formula	case	theory	remark	result
the aqueous cleavage of the Zr-O bond of Zr(OH)3-OZr(OH)3 (a cluster model of ZrO2) by water	1 further explicit water, in pure water, hydrolysis	PBE0-D3(BJ)/SMD//B3LYP-D4	this method missed its lab check; includes the metal's uptake of water; the metal may hold too few waters; forms with a further bridge, which can be much lower, were left out	Gibbs free energy of the reactant complex relative to the separated reactants at 25 °C -21.0 kJ/mol; ΔGTS relative to the free reactants for Zr–O bond scission at 25 °C 25.0 kJ/mol; Gibbs free energy change from the separated reactants to the product complex at 25 °C 18.8 kJ/mol
aqueous-phase H₃PO₄ attack that cleaves the Sn–O bond of the Sn-silicate model cluster Sn(OH)₃-OSi(OH)₃	3 further explicit waters, etchant at 1 mol/L, a path on which the metal first binds the new group	ωB97M-V/C-PCM//B3LYP-D4	this method missed its lab check; includes the metal's uptake of water; the metal may hold too few waters; forms with a further bridge, which can be much lower, were left out	Gibbs free energy of the reactant complex relative to the separated reactants at 25 °C -39.6 kJ/mol; ΔG‡(TS1) vs. separated reactants (Sn–O formation + H transfer, 25 °C) -19.3 kJ/mol
aqueous-phase scission of the aluminum–antimony bond in AlCl₂(H₂O)-SbH₂ (a molecular model for AlSb) by HF	3 further explicit waters, etchant at 1 mol/L, a path on which the metal first binds the new group	LC-ωPBE-D3(BJ)/SMD//B3LYP-D4	this method missed its lab check; includes the metal's uptake of water; the metal may hold too few waters	Gibbs free energy of the reactant complex relative to the separated reactants at 25 °C -0.2 kJ/mol; ΔG‡(TS1) vs. separated reactants (Al–F formation + H transfer, 25 °C) 22.3 kJ/mol; ΔG(separated reactants → intermediate) at 25 °C, with the bond still intact and a new ligand other than water on the metal -28.1 kJ/mol; ΔG(separated reactants → TS2) for Al–Sb bond cleavage with 2 transfers of H at 25 °C 12.4 kJ/mol; Gibbs free energy change from the separated reactants to the product complex at 25 °C -106.6 kJ/mol